First-principles data

Compound & Case & Theory & Remark & Result \\
\hline
nonpolar layered hexagonal AlN in which the layers are held flat, zinc substitutes for 18.8% of the cations and 6.25% of the nitrogen sites are left empty to compensate & σ = 0, single SQS configuration, Al39Zn9N45 & r2SCAN+rVV10 & not checked against measurements & lattice constant a 3.332 Å; lattice constant c 4.183 Å \\
rock salt AlN with Zn on 16.7% of the cation sites and Si on 16.7% of the cation sites & stress-free, one quasi-random Al32Zn8Si8N48 cell & r2SCAN & not checked against measurements & lattice constant a 4.062 Å \\
rock salt ZnO with Mg on 66.7% of the cation sites & stress-free, one quasi-random Mg32Zn16O48 cell & r2SCAN+rVV10 & not checked against measurements & lattice constant a 4.216 Å \\
Sc-doped wurtzite GaN with Sc on 50% of cation sites & (0001)-oriented film at -1% biaxial strain, single Ga24Sc24N48 special quasirandom structure & LDA & not checked against measurements & lattice constant a 3.325 Å; lattice constant c 5.100 Å \\
Sc/P co-substituted rutile TiO2 (1 Sc and 1 P per 8 f.u., each replacing one Ti) & stress-free Cm structure, most stable atomic arrangement found, ideal rutile cell setting (a ≤ b) & PBEsol & not checked against measurements & lattice constant a 4.606 Å; lattice constant b 4.606 Å; lattice constant c 2.935 Å; volume per formula unit 31.11 Å³; largest deviation of a cell angle from 90° 2.1 degrees \\
wurtzite GaN with Zn on 16.7% of the cation sites and Hf on 16.7% of the cation sites & (0001) film at -2% biaxial strain, one quasi-random Ga32Zn8Hf8N48 cell & LDA & not checked against measurements & lattice constant a 3.165 Å; lattice constant c 5.260 Å \\
wurtzite AlN doped with 50% Sc on the cation sites, with the dopants aligned in continuous columns along the c axis & Al24Sc24N48 periodic cell, no epitaxial constraint, relaxed lattice & r2SCAN & - & lattice constant a 3.363 Å; lattice constant c 4.937 Å \\
polar orthorhombic (Pca21) Hf0.5Zr0.5O2 with Ge on 6.25% of the cation sites & (111) film at -1% biaxial strain, one quasi-random Hf15Zr15Ge2O64 cell & PBEsol & not checked against measurements & lattice constant a 5.250 Å; lattice constant b 4.990 Å; lattice constant c 5.024 Å \\
rock salt-type GaN:Er (25% of cations) & σ = 0, single SQS configuration, Ga36Er12N48 & PBEsol & not checked against measurements & lattice constant a 4.438 Å \\
wurtzite Al0.75Sc0.25N co-doped with Be on 8.33% of cation sites and O on 8.33% of anion sites & σ = 0, single SQS configuration, Al32Sc12Be4N44O4 & r2SCAN+rVV10 & not checked against measurements & lattice constant a 3.217 Å; lattice constant c 4.950 Å \\
Mg/Hf co-substituted wurtzite Al0.75Sc0.25N with cation-site fractions of 8.33% Mg and 8.33% Hf & σ = 0, single SQS configuration, Al28Sc12Hf4Mg4N48 & r2SCAN & not checked against measurements & lattice constant a 3.299 Å; lattice constant c 5.014 Å \\
perovskite SrTiO3 with 4 Ca for Sr in 8 formula units & one quasi-random cell, (110) film at 0% biaxial strain, space group Pm, pseudocubic axes a ≤ b & PBEsol & not checked against measurements; for one orientation of the dopants & lattice constant a 3.830 Å; lattice constant b 3.901 Å; lattice constant c 3.863 Å; volume per formula unit 57.71 Å³ \\